When the (110) surface of Li4Mg4Pt3AuIn4 (P-43m) is calculated with PBEsol, the surface energy per unit area is 1.05 J m-2.
We ran r2SCAN+rVV10 on the (0001) surface of Au₆BrCs₂ (P3̄, no. 147) and found that its surface energy per unit area is 0.43 J m-2.
We ran r2SCAN on the (102) surface of AlAs₂Cu (P4̄2₁m, no. 113) and found that its surface energy per unit area is 0.70 J m-2.
When the (11̄0) surface of GaIn₁₅N₁₆O₄Zn₄ (P1, no. 1) is calculated with r2SCAN+rVV10, the surface energy per unit area is 1.52 J m-2.
We ran r2SCAN on the (001) surface of AuGaSe₄Zn₂ (I4̄2m, no. 121) and found that its surface energy per unit area is 0.41 J m-2.
When the (101) surface of Ag₂MgS₄Si (I4̄, no. 82) is calculated with r2SCAN+rVV10, the surface energy per unit area is 0.60 J m-2.
When the (100) surface of Al₃Ba₂Ga₉La₂N₁₈Th₂ (P1, no. 1) is calculated with PBEsol, the surface energy per unit area is 1.27 J m-2.
We ran r2SCAN on the (103) surface of Be2PoSe (I-42d) and found that its surface energy per unit area is 0.54 J m-2.
We ran r2SCAN on the (110) surface of GeIn₂S (Pna2₁, no. 33) and found that its surface energy per unit area is 0.47 J m-2.
When the (010) surface of AsO₆Sb₃ (P2₁, no. 4) is calculated with r2SCAN, the surface energy per unit area is 0.04 J m-2.
We ran r2SCAN on the (0001) surface of Cu₅Li₂S₅ (R3̄m, no. 166) and found that its surface energy per unit area is 0.33 J m-2.
We ran r2SCAN on the (111̄) surface of ErO₄Ta (P2/c, no. 13) and found that its surface energy per unit area is 1.02 J m-2.